Computed values

Formula	Symmetry	Method	Result
Lu$_2$Ni$_{17}$	P6$_3$/mmc, hexagonal	r²SCAN	mean atoms-in-molecules (AIM) basin volume for Lu 13.5 Å^3; mean atoms-in-molecules (AIM) basin volume for Ni 11.8 Å^3
NbCo$_4$Rh	F-43m, cubic	r²SCAN	shear elastic modulus 81.7 GPa; Young's modulus 219 GPa; transverse contraction ratio 0.34; ρ 9.64 g/cm3; bulk modulus −V(∂P/∂V) 224 GPa; A$_U$ 0.04
Hf$_3$Zr$_3$MnBi$_2$	P-62m, hexagonal	r²SCAN	plasma frequency ω$_p$ 1.98 eV; v$_F$,rms 2.72 ×10⁵ m/s; ρ$_0$ × λ 36.4 ×10⁻¹⁶ Ω m²; minimum plasma frequency 0.85 eV; maximum plasma energy ħω_p 3.21 eV; ρ × λ (best axis) 14.2 ×10⁻¹⁶ Ω m²
MgIn$_6$Sn	P4/mmm, tetragonal	r²SCAN	In 5s orbital occupancy per atom 1.3; occupied In 5s band center relative to the Fermi level -4.69 eV; In 5p orbital occupancy per atom 1.9; occupied In 5p band center relative to the Fermi level -3.58 eV; Sn 5s orbital occupancy per atom 1.6; occupied Sn 5s band center relative to the Fermi level -6.37 eV
LaNiIrGe$_2$	P4/nmm, tetragonal	r²SCAN	elastic stiffness constant C$_{11}$ 248 GPa; elastic stiffness constant C$_{12}$ 83.6 GPa; elastic stiffness constant C$_{13}$ 98.1 GPa; elastic stiffness constant C$_{33}$ 211 GPa; elastic stiffness constant C$_{44}$ 88.7 GPa; elastic stiffness constant C$_{66}$ 73.4 GPa
C$_7$H$_{17}$Br$_2$MnNO$_4$	P2$_1$, monoclinic	r2SCAN+rVV10	principal component of the electric field gradient at the nitrogen site 2.09 ×10²¹ V/m²; EFG asymmetry parameter η at the N site 0.91; magnitude of the N quadrupole coupling constant 1.03 MHz; highest N NQR frequency 1.01 MHz; principal component of the electric field gradient at the manganese site 1.06 ×10²¹ V/m²; EFG asymmetry parameter η at the Mn site 0.16
Y$_5$Si$_2$Te$_2$	Cmce, orthorhombic	r2SCAN+rVV10	mean atoms-in-molecules (AIM) basin volume for Y 17.4 Å^3; mean atoms-in-molecules (AIM) basin volume for Si 31.3 Å^3; mean atoms-in-molecules (AIM) basin volume for Te 40.2 Å^3
Rh$_2$ZrAl	P4/mmm, tetragonal	r²SCAN	volume 15 Å^3/atom
Y$_5$NiIn$_2$	Pbam, orthorhombic	r²SCAN	ρλ figure of merit along the worst transport axis 38.8 ×10⁻¹⁶ Ω m²; spin polarisation of the current 3 %
La$_2$NiGa$_2$	C2/m, monoclinic	r²SCAN	elastic stiffness constant C$_{11}$ 99.0 GPa; elastic stiffness constant C$_{12}$ 50.2 GPa; elastic stiffness constant C$_{13}$ 40.0 GPa; elastic stiffness constant C$_{22}$ 62.5 GPa; elastic stiffness constant C$_{23}$ 53.5 GPa; elastic stiffness constant C$_{33}$ 98.8 GPa
Ba$_3$LaV$_3$O$_{12}$	Cm, monoclinic	r²SCAN	average electron effective mass 5.90 m₀
CsTl$_2$SrCl$_5$	Immm, orthorhombic	r2SCAN+rVV10 shifted to the HSE06 gap	static refractive index n(0) 1.77; optical dielectric constant 3.12; real part of the complex refractive index at 589 nm 1.81; long-wavelength birefringence 0.057; birefringence (λ = 589 nm) 0.063; Abbe number V$_d$ 28